RuAl$_{5}$ (P$\bar{6}$2m)
functional: MACE-MPA-0 (machine-learned potential)
energy of formation: -0.32 eV/atom

BeZnSn$_{2}$N$_{4}$ (I$\bar{4}$)
functional: r2SCAN
density: 6.244 g/cm³
mean distance to the nearest neighbour: 1.905 Å
lattice constant a: 4.576 Å
lattice constant c: 9.345 Å
mean distance from the Sn site to its 4 nearest neighbours: 2.075 Å

BaSrCa$_{4}$P$_{4}$ (C2/m)
functional: PBEsol
volume: 28.8 Å³/atom

Cd$_{4}$MgTe$_{5}$ (R$\bar{3}$m)
functional: PET-OMAD-S (machine-learned potential)
elastic constant C44: 30.83 GPa
Poisson's ratio (Hill average): 0.304
longitudinal speed of sound in a polycrystal: 3.415 km/s
transverse speed of sound in a polycrystal: 1.811 km/s
elastic Debye temperature: 201.5 K

NbTiGe$_{2}$ (P2/m)
functional: PBEsol
phonon-limited resistivity at 300 K: 33.1 μΩ cm

In$_{2}$Ga$_{2}$N$_{3}$Sb (R3m), at 16 GPa
functional: SOGGA11
volume: 15.2 Å³/atom

AuAg$_{2}$In (I4/mmm)
functional: optB86b-vdW
density of states within about 0.2 eV of the Fermi level: 0.308 states/eV per atom
mean Fermi velocity: 11.38 10⁵ m/s

CaZn$_{3}$Al (I4mm)
functional: PBEsol
lowest optical phonon at the zone centre (negative if imaginary): 63.07 cm⁻¹

Sn2SiS3Se3 (P3m1)
functional: rVV10
theoretical smallest direct gap: 0.638 eV

AlScIn$_{2}$N$_{4}$ (Cmmm)
functional: r2SCAN
theoretical band gap: 1.54 eV

Ag2GaBO4 (I-4), -0.75% biaxial strain in the (001) plane
functional: HSE06
theoretical smallest direct gap: 2.470 eV
energy relative to the unstrained cell: 0.522 meV/atom
mean in-plane stress, positive in tension: -1.000 GPa

W$_{2}$TaSi$_{6}$ (Fmmm)
functional: rMS-RPBEl
theoretical band gap: 0.00 eV